Computed values

| Crystal | Symmetry | Case | Method | Result |
|---|---|---|---|---|
| Ag2CdSiSe3S | Cm | (001) surface | band alignment (HSE06, as a correction to r2SCAN+rVV10) | CBM energy above the H⁺/H₂ level at pH 7 (HSE06) 0.23 eV; HSE06 driving force for water oxidation at pH 7 0.14 eV; HSE06 limiting driving force for water splitting at pH 7 on the most stable surface 0.14 eV |
| half-Heusler RuZrTe | - | (100) surface | DFT (r2SCAN) | specific surface energy 1.6 J m⁻² |
| SrH2F4 | No. 70 | - | DFT (r2SCAN) | net magnetic moment μ 0.0 Bohr magnetons per atom |
| Ta5N6 | No. 193 | - | DFT (r2SCAN) | ρ 13.53 g/cm3; decomposition energy (negative if stable) 18 meV per atom; cohesive energy (E_coh) 7.54 eV atom⁻¹; DOS(EF) 0.35 per eV per atom |
| Bi3Sb2Cl15 | No. 9 | - | hybrid DFT (HSE06) | theoretical smallest direct gap 3.67 eV; theoretical band gap with SOC 3.11 eV |
| InBa3As3 | No. 62 | - | r2SCAN+rVV10 | ρ 5.36 g/cm3; decomposition energy (negative if stable) -36 meV per atom; cohesive energy (E_coh) 3.88 eV atom⁻¹ |
| GaSrPO | No. 160 | - | r2SCAN+rVV10 | E_form -1.8 eV atom⁻¹ |
| ordered Hf0.4Zr0.2Ti0.4OsIrAl | No. 99 | - | DFT (r2SCAN) | V/N 15 A^3/atom |
| KGe5P7 | No. 10 | - | r2SCAN+rVV10 | bulk modulus B0 34 GPa |
| TiAlRbO4 | No. 82 | - | r2SCAN+rVV10 | ρ 2.93 g/cm3; cohesive energy (E_coh) 6.05 eV atom⁻¹ |
| Be2PI | No. 122 | - | G0W0 with spin-orbit coupling | theoretical band gap 3.0 eV |
| BiY2O2 | No. 139 | (102) surface | DFT (r2SCAN) | specific surface energy 0.9 J m⁻² |
| Sr12AgTl11Br24Cl12 | No. 8 | - | r2SCAN+rVV10 | V/N 33 A^3/atom |
| LaGeAsO6 | No. 149 | - | DFT (r2SCAN) | ρ 5.74 g/cm3; decomposition energy (negative if stable) 47 meV per atom; cohesive energy (E_coh) 5.38 eV atom⁻¹ |
| NaTiVO4 | Pnma | - | DFT (r2SCAN) | shear modulus G 79 GPa; elastic modulus (E) 201 GPa |
| Na3AgMg4(PO4)4·4H2O | No. 1 | - | hybrid DFT (HSE06) | E_form -2.0 eV atom⁻¹ |